First-principles data

Compound; Space group; Case; Method; Remark; Result
Zr2AuAg; I4/mmm; -; HSE06; -; "density of states within about 0.2 eV of the Fermi level 0.879 states/eV per atom; mean Fermi velocity 5.718 10⁵ m/s"
hafnium titanium telluride Hf2TiTe6; C2/m, #12; two-dimensional crystal, 1 layer; r2SCAN; -; density of states within about 0.2 eV of the Fermi level 0.290 states/eV per atom
intermetallic LaZr2Sn; Cmcm, #63; (001) face, 6.6 Å film; r2SCAN; -; density of states within about 0.2 eV of the Fermi level 1.274 states/eV per atom
intermetallic Ti4Ru; R-3m, #166; (10-10) face, 7.7 Å film; PBEsol; -; density of states within about 0.2 eV of the Fermi level 1.353 states/eV per atom
Sc5SiSe4; -; (100) film, about 9 Å thick ({310} on the underlying cubic axes), with S for the outermost Se; WC; -; density of states within about 0.2 eV of the Fermi level 0.526 states/eV per atom
intermetallic Y2RuIn3; P6_3/mmc, #194; (10-10) face, 5.0 Å film; r2SCAN; -; density of states within about 0.2 eV of the Fermi level 0.727 states/eV per atom
intermetallic Ba4Sr3Ca2; C2/m, #12; (010) face, 13.3 Å film; vdW-DF3-opt2; -; density of states within about 0.2 eV of the Fermi level 1.467 states/eV per atom
barium zinc bismuth antimonide BaZnBiSb; I4/mmm, #139; (100) face, 11.3 Å film; r2SCAN; -; density of states within about 0.2 eV of the Fermi level 0.404 states/eV per atom
intermetallic HfPd2Cu; Pmmn, #59; (100) face, 9.1 Å film; r2SCAN; -; density of states within about 0.2 eV of the Fermi level 0.488 states/eV per atom
lithium-intercalated graphite (LiC6); -; -; r²SCAN+D3(BJ); -; density of states within about 0.2 eV of the Fermi level 0.152 states/eV per atom
calcium vanadium boride CaVB4; P6/mmm, #191; -; r²SCAN+rVV10; -; density of states within about 0.2 eV of the Fermi level 0.377 states/eV per atom
intermetallic BaSr2Pd; Cmcm, #63; (001) face, 20.7 Å film; HSE12s; -; density of states within about 0.2 eV of the Fermi level 0.640 states/eV per atom
Nb5V; C2/m; (010) surface, 20.4 Å film; r2SCAN; -; density of states within about 0.2 eV of the Fermi level 1.369 states/eV per atom
intermetallic Cr3Mn4; I4/mmm, #139; (101) face, 8.2 Å film; LDA; -; density of states within about 0.2 eV of the Fermi level 1.371 states/eV per atom
intermetallic CaPtAl; -; (10-10) slab, about 12 Å thick (on the ordered crystal's own axes), with Zr for the outermost Ca; N12; -; density of states within about 0.2 eV of the Fermi level 0.602 states/eV per atom
Ca2Mg3Ir; P63/mmc; (10-10) surface, 15.3 Å film; mBEEF; -; density of states within about 0.2 eV of the Fermi level 0.609 states/eV per atom
lanthanum copper nickel germanide LaCuNiGe2; P4/nmm, #129; (100) face, 8.4 Å film; LDA; -; density of states within about 0.2 eV of the Fermi level 0.640 states/eV per atom
scandium nitride Sc2N; I4_1/amd, #141; (001) face, 9.5 Å film; LDA; -; density of states within about 0.2 eV of the Fermi level 0.971 states/eV per atom
tetragonal GeP; I4mm; (110) surface, 7.5 Å film; r²SCAN+D3(BJ); -; density of states within about 0.2 eV of the Fermi level 0.367 states/eV per atom
intermetallic Zr2Sn; P4/nmm, #129; (100) face, 10.2 Å film; r²SCAN+rVV10; -; density of states within about 0.2 eV of the Fermi level 1.196 states/eV per atom
Y5RuIr4; P4/mmm; (110) surface, 9.6 Å film; r2SCAN; doubtful; density of states within about 0.2 eV of the Fermi level 0.536 states/eV per atom
intermetallic La6In2Al; P-62m, #189; (10-10) face, 7.3 Å film; r²SCAN+SOC; -; density of states within about 0.2 eV of the Fermi level 1.453 states/eV per atom
intermetallic Pt2CuAl; I4/mmm, #139; (100) face, 9.9 Å film; SOGGA; -; density of states within about 0.2 eV of the Fermi level 0.372 states/eV per atom
AuCu4; Immm; (010) surface, 5.3 Å film; r²SCAN+D4; -; density of states within about 0.2 eV of the Fermi level 0.285 states/eV per atom